Simulation summary

Compound, System, Theory, Remark, Result
a 6-atom Fe cluster on Co(0001), lowest heaped or upright form, RPBE, -, "d_min(Fe-Fe) in the cluster 2.40 Å; d_min(Co_surf) 2.32 Å; cluster net charge from Bader analysis 0.70 e; m_s of the cluster (Hirshfeld, net) 18.6 Bohr magnetons; E_adh, frozen free-cluster reference (positive = bound) 10.74 eV"
wet-etch reaction in which HF in water breaks the Si-Si bond of silicon modeled as a SiH₂(SiH₃)-SiH₃ cluster, "associative pathway, 2 additional explicit waters, etchant concentration 1 mol/L", ωB97M-V/SMD//B3LYP-D4, this method missed its lab check, "Gibbs free energy barrier at 25 °C (largest rise from the reactants or any preceding minimum) 120.2 kJ/mol; log10 k (Eyring, per bond, k in s⁻¹, 25 °C, 1 M etchant) -8.3; log10 of the dilute-limit bimolecular TST rate constant per bond in M⁻¹ s⁻¹ at 25 °C -8.3"
clean Ru(0001), "band of the skeletal bend at C bonded to O and W (mixed with the skeletal bend at W bonded to five C and four Ru; the higher in wavenumber of 2 such; 5 modes per cell) at the reacting site before the step W(CO)5* → W(CO)4* + CO* (earlier: W(CO)6 dissociates at its bond to CO), cell area 1.0 nm²", PBEsol, not checked against measurements, IR intensity per cell with the field normal to the surface 16 km/mol
H-decorated V_Ga near the Al₂O₃/GaN(0001) interface, "interface 1 (Al₂O₃ on Ga-polar GaN(0001)), 0.8 Å into the GaN", HISS, one site in one model; includes a wider rearrangement of the stack; the same calculation in HSE06 missed its lab check, (+4/+3) charge transition level above the VBM of GaN 1.09 eV; (+3/+2) charge transition level above the VBM of GaN 1.52 eV; (+2/-1) charge transition level above the VBM of GaN 1.82 eV